Computed values

| crystal | symmetry | case | theory | remark | charge-state transition level (2−/4−) referenced to the VBM [eV] | charge-state transition level (2−/4−) under the CBM [eV] |
|---|---|---|---|---|---|---|
| LiSi2N3 | Cmc2_1, No. 36 | Pr replacing Li (Pr_Li) | HSE06 | further charges may be stable; 4f levels left out | 6.39 | 0.12 |